## LaMg2Cu2Ge2 (space group R-3m)
r²SCAN results
density of electronic states at εF: 0.23 per eV per atom